First-principles data

| formula | symmetry | method | remark | bulk modulus [GPa] |
|---|---|---|---|---|
| Fe5Ni6Ge | Immm, #71 | SevenNet-l3i5 (machine-learned potential) | - | 159 |
| ScZr4In | Cmmm, #65 | PBEsol | - | 88 |
| Sc3NiAl3Si2 | P-62m | PET-OMat-S (machine-learned potential) | - | 102 |
| Ti4Rh4AsP3 | P-43m, #215 | HSE06 | - | 192 |
| ScInTe2 | R-3m | r²SCAN | - | 34 |
| Zr3CoNi2Al3 | P-62m | PBEsol | - | 150 |
| Al7InB2N4As6 | Pm, #6 | SevenNet-0 (machine-learned potential) | doubtful: it relaxed to a cell whose proportions differ from the given one's by over 8% | 44 |
| Pt4Zn3Au | Fmm2, #42 | r²SCAN | - | 186 |
| Ni4SnSiO8 | F-43m, #216 | MACE-MPA-0 (machine-learned potential) | - | 181 |
| MoNiAs | P-62m, #189 | PBEsol | - | 232 |
| Ga6TeSe2S3 | P3m1, #156 | PET-OMat-S+D3(BJ) (machine-learned potential) | - | 31 |
| A15 Mo3Pt | Pm-3n | r²SCAN | - | 285 |
| MnPdNi4 | P4mm, #99 | r²SCAN | - | 185 |
| AgBSe2 | P-1, #2 | rVV10 | - | 19 |
| TiNbMo4Ru2 | R-3m, #166 | PET-MAD-S 1.6 (machine-learned potential) | - | 193 |
| BaTiS4 | C2/c, #15 | PBEsol | - | 35 |
| HfIrCoIn | Imm2, #44 | PBEsol | - | 193 |
| CaAu2GaAl | I-4m2, #119 | PBEsol | - | 85 |
| La5GdPtMg2 | Amm2, #38 | PET-OMat-S (machine-learned potential) | - | 29 |
| SrCo2Sb2 | I4/mmm, #139 | PET-OMat-S (machine-learned potential) | - | 64 |
| Ba4Bi7Sb | P2/m | PBEsol | - | 42 |
| Sr2P2O7 | C2/m | SevenNet-0+D3(BJ) (machine-learned potential) | - | 79 |
| MgZn2HgSTe3 | Pm, #6 | MACE-MPA-0 (machine-learned potential) | - | 41 |
| Ti2NbAl3 | Cmmm, #65 | PET-OMat-S (machine-learned potential) | - | 122 |